First-principles data

compound & space group & method & result \\
\hline
LaPd4Ge2 & P4_2/mnm, tetragonal & PET-OMat-S (machine-learned potential) & Voigt–Reuss–Hill shear modulus 41.84 GPa; Hill-averaged Young's modulus 112.5 GPa; C11 155.6 GPa; C12 94.79 GPa; C13 105.9 GPa; C33 168.5 GPa \\
MgHgZn2Te3Se & P1, triclinic & GGA-PBEsol & Voigt–Reuss–Hill shear modulus 17.93 GPa; Hill-averaged Young's modulus 47.67 GPa; maximum zone-centre phonon frequency ω_max of the modelled cell 271.4 cm-1; excess enthalpy over a mechanical mixture of I-4 MgHgZn2Te4 and I-4 MgHgZn2Se4 7.345 meV atom⁻¹; Hill-averaged Poisson ratio 0.329; polycrystalline longitudinal sound velocity 3.478 km s⁻¹ \\
YScCS & R3m, rhombohedral & MACE-MPA-0 (machine-learned potential) & Voigt–Reuss–Hill shear modulus 79.94 GPa; Hill-averaged Young's modulus 194.3 GPa; C11 206.8 GPa; C12 60.69 GPa; C13 66.93 GPa; C33 222.8 GPa \\
BeMgGe2N4 & Ama2 & SevenNet-0 (machine-learned potential) & Voigt–Reuss–Hill shear modulus 89.95 GPa; Hill-averaged Young's modulus 228.0 GPa; maximum zone-centre phonon frequency ω_max of the modelled cell 755.3 cm-1; Hill-averaged Poisson ratio 0.267; polycrystalline longitudinal sound velocity 7.895 km s⁻¹; polycrystalline transverse sound velocity 4.449 km s⁻¹ \\